Computed values

[r2SCAN] orthorhombic Nb4V2Si5 (Ibam, no. 72): magnetic moment per atom = 0.00 μB/atom
[r2SCAN] triclinic Sr2GaRu2VO10 (P1, no. 1): magnetic moment per atom = 0.00 μB/atom
[r2SCAN] triclinic YZn2MoO6 (P1, no. 1) (remark: the magnetic order is undecided): magnetic moment per atom = 0.00 μB/atom
[HSE06] Mg3BeO4 (Cm): magnetic moment per atom = 0.00 μB/atom
[r2SCAN] tetragonal Mn4AlSnGe (P4/nmm, no. 129) (remark: the magnetic order is undecided): magnetic moment per atom = 1.04 μB/atom
[r2SCAN] orthorhombic Fe2Rh (Pmma, no. 51): magnetic moment per atom = 2.33 μB/atom
[HSE06+D3] orthorhombic Bi4As2S3 (Pnma, no. 62): magnetic moment per atom = 0.00 μB/atom
[r2SCAN] orthorhombic TiFeGe (Pnma, no. 62): magnetic moment per atom = 0.68 μB/atom
[r²SCAN+rVV10] MoGeBi (P2/c): magnetic moment per atom = 0.00 μB/atom
[r2SCAN] tetragonal Ba3Sr4Hf6V2As2O17 (I4/mmm, no. 139): magnetic moment per atom = 0.00 μB/atom
[r2SCAN] hexagonal Co3Rh4Pt (P63/mmc, no. 194): magnetic moment per atom = 1.16 μB/atom
[r2SCAN] monoclinic BeGa2SiN4 (Pc, no. 7): magnetic moment per atom = 0.00 μB/atom
[r2SCAN] trigonal Ni12Be5AlSi6 (P3, no. 143): magnetic moment per atom = 0.00 μB/atom
[r2SCAN] BaZnAs2O5 (C2/c): magnetic moment per atom = 0.00 μB/atom
[r2SCAN] tetragonal Ba2PtO2 (I4/mmm, no. 139): magnetic moment per atom = 0.00 μB/atom
[r2SCAN] orthorhombic BeCN2 (Pca21, no. 29): magnetic moment per atom = 0.00 μB/atom
[r2SCAN] tetragonal Ta5Re2Os8Al5 (I4/m, no. 87): magnetic moment per atom = 0.00 μB/atom
[r2SCAN] monoclinic Y3CoFe3O10 (C2/m, no. 12): magnetic moment per atom = 0.00 μB/atom
[r2SCAN] cubic Ga7B3 (Im-3, no. 204): magnetic moment per atom = 0.00 μB/atom
[r2SCAN] orthorhombic Rh3O5(OH) (Pmn21, no. 31) (remark: the magnetic order is undecided): magnetic moment per atom = 0.19 μB/atom
[r2SCAN] PdAgGa2 (P21/m): magnetic moment per atom = 0.00 μB/atom
[r2SCAN] Hf2CuSi3 (Amm2): magnetic moment per atom = 0.00 μB/atom
[PBEsol] cubic Re3Al (Pm-3n, no. 223): magnetic moment per atom = 0.00 μB/atom
[r²SCAN+rVV10] Cs3RbCaCr3I12 (R-3): magnetic moment per atom = 0.60 μB/atom